Within r²SCAN-D4/SMD//B3LYP-D4 with 12 explicit outer waters, the aqueous acid–base equilibrium [Ta(C4H4O6)(OH)3(H2O)] ⇌ [Ta(C4H3O6)(OH)3]⁻ + H⁺ + H2O (ligand, in any protonation state: L-tartrate) (remark: the same calculation in ωB97M-V/SMD missed its lab check; the method's mean absolute error on like measurements is 2.6 log units) is found to have an acid ionization constant (pK_a) at 25 °C of -1.7.

Within ωB97M-V/C-PCM//B3LYP-D4 with no outer waters and a literature proton hydration energy, the acid dissociation [TaF4(OH)2]⁻ ⇌ [TaOF4(OH)]²⁻ + H⁺ in aqueous solution (remark: the same calculation in ωB97M-V/SMD missed its lab check) is found to have an acid ionization constant (pK_a) at 25 °C of 11.0.

Within r²SCAN-D4/SMD//B3LYP-D4 with no outer waters and a literature proton hydration energy, the acid dissociation [YF4(H2O)3]⁻ ⇌ [YF4(OH)(H2O)2]²⁻ + H⁺ in aqueous solution (remark: the same calculation in ωB97M-V/SMD missed its lab check; the method's mean absolute error on like measurements is 4.0 log units) is found to have an acid ionization constant (pK_a) at 25 °C of 16.0.

Within ωB97M-V/SMD//B3LYP-D4 with 12 explicit outer waters, the reaction [Cu(HO2)(H2O)4]⁺(aq) ⇌ [Cu(HO2)(OH)(H2O)3](aq) + H⁺(aq) (ligand, in any protonation state: peroxide) (remark: this method missed its lab check; the method's mean absolute error on like measurements is 1.6 log units) is found to have an acid ionization constant (pK_a) at 25 °C of 7.1 and a standard-state reaction Gibbs free energy (25 °C) of 40.4 kJ mol⁻¹.

Within ωB97M-V/C-PCM//B3LYP-D4 with no outer waters and a literature proton hydration energy, the conversion of aqueous [Cu(NH3)2(H2O)4]²⁺ to [Cu(NH3)2(OH)(H2O)2]⁺ and H⁺ accompanied by loss of one H2O (remark: the same calculation in ωB97M-V/SMD missed its lab check) is found to have an acid ionization constant (pK_a) at 25 °C of 5.8.

the aqueous equilibrium [Cu(SO4)(H2O)2]⁻ ⇌ [Cu(SO4)(OH)]²⁻ + H2O + H⁺ (ligand, in any protonation state: sulfate) was studied in PBE0-D3(BJ)/SMD//B3LYP-D4 with 12 explicit outer waters (remark: the same calculation in ωB97M-V/SMD missed its lab check; the method's mean absolute error on like measurements is 2.2 log units), where its acid ionization constant (pK_a) at 25 °C equals 9.1.

Within LC-ωPBE-D3(BJ)/SMD//B3LYP-D4 with no outer waters and a literature proton hydration energy, the aqueous equilibrium [As(OH)3] ⇌ [AsO(OH)2]⁻ + H⁺ (remark: the same calculation in ωB97M-V/SMD missed its lab check; the method's mean absolute error on like measurements is 4.1 log units) is found to have an acid ionization constant (pK_a) at 25 °C of 15.6.

Within ωB97M-V/SMD//B3LYP-D4 with 12 explicit outer waters plus a DLPNO-CCSD(T) correction found without them, the aqueous acid–base equilibrium [ZrCl3(OH)(H2O)2] ⇌ H⁺ + [ZrCl3(OH)2(H2O)]⁻ (remark: the same calculation in ωB97M-V/SMD missed its lab check; the method's mean absolute error on like measurements is 1.9 log units) is found to have an acid ionization constant (pK_a) at 25 °C of 4.9.

the reaction [Ta(OH)4(H2O)2]⁺(aq) ⇌ [TaO(OH)3(H2O)2](aq) + H⁺(aq) was studied in DLPNO-CCSD(T)/CBS//B3LYP-D4 plus ωB97M-V/SMD solvation with no outer waters and a literature proton hydration energy (remark: the same calculation in ωB97M-V/SMD missed its lab check; the method's mean absolute error on like measurements is 4.4 log units), where its acid ionization constant (pK_a) at 25 °C equals -0.6.

Within LC-ωPBE-D3(BJ)/SMD//B3LYP-D4 with no outer waters and a literature proton hydration energy, the aqueous acid–base equilibrium [Hf(C3H2O4)(OH)2(H2O)3] ⇌ [Hf(C3H2O4)(OH)3(H2O)]⁻ + H⁺ + H2O (ligand, in any protonation state: malonate) (remark: the same calculation in ωB97M-V/SMD missed its lab check; the method's mean absolute error on like measurements is 4.1 log units) is found to have an acid ionization constant (pK_a) at 25 °C of 2.1.

the aqueous acid–base equilibrium [Ta(C2H3O2)(OH)4(H2O)] ⇌ H⁺ + [Ta(C2H3O2)(OH)5]⁻ (ligand, in any protonation state: acetate) was studied in LC-ωPBE-D3(BJ)/SMD//B3LYP-D4 with no outer waters and a literature proton hydration energy (remark: the same calculation in ωB97M-V/SMD missed its lab check; the method's mean absolute error on like measurements is 4.1 log units), where its acid ionization constant (pK_a) at 25 °C equals 7.6.

Within PBE0-D3(BJ)/SMD//B3LYP-D4 with no outer waters and a literature proton hydration energy, the aqueous equilibrium [Ru(OH)(H2O)5]²⁺ ⇌ [Ru(OH)2(H2O)4]⁺ + H⁺ (remark: the same calculation in ωB97M-V/SMD missed its lab check; the method's mean absolute error on like measurements is 4.1 log units) is found to have an acid ionization constant (pK_a) at 25 °C of 0.7.

the aqueous conversion of Si(C2H4NO2)(OH)3 and H2O into the Si(C2H4NO2)(OH)4⁻ anion and H⁺ (ligand, in any protonation state: glycinate) was studied in ωB97M-V/SMD//B3LYP-D4 with 12 explicit outer waters (remark: this method missed its lab check; the method's mean absolute error on like measurements is 1.6 log units), where its acid ionization constant (pK_a) at 25 °C equals 8.2 and its standard-state reaction Gibbs free energy (25 °C) equals 46.7 kJ mol⁻¹.

Within LC-ωPBE-D3(BJ)/SMD//B3LYP-D4 with no outer waters and a literature proton hydration energy, the aqueous equilibrium [In(OH)2(H2O)4]⁺ ⇌ [In(OH)3(H2O)3] + H⁺ (remark: the same calculation in ωB97M-V/SMD missed its lab check; the method's mean absolute error on like measurements is 4.1 log units) is found to have an acid ionization constant (pK_a) at 25 °C of 8.6.

Within DLPNO-CCSD(T)/CBS//B3LYP-D4 plus ωB97M-V/SMD solvation with no outer waters and a literature proton hydration energy, the aqueous acid–base equilibrium [Zr(C3H2O4)(OH)2(H2O)3] ⇌ [Zr(C3H2O4)(OH)3(H2O)]⁻ + H⁺ + H2O (ligand, in any protonation state: malonate) (remark: the same calculation in ωB97M-V/SMD missed its lab check; the method's mean absolute error on like measurements is 4.4 log units) is found to have an acid ionization constant (pK_a) at 25 °C of 2.9.

the aqueous equilibrium [Co(NH3)4(H2O)2]³⁺ ⇌ [Co(NH3)4(OH)(H2O)]²⁺ + H⁺ was studied in PBE0-D3(BJ)/SMD//B3LYP-D4 with no outer waters and a literature proton hydration energy (remark: the same calculation in ωB97M-V/SMD missed its lab check; the method's mean absolute error on like measurements is 4.1 log units), where its acid ionization constant (pK_a) at 25 °C equals 2.4.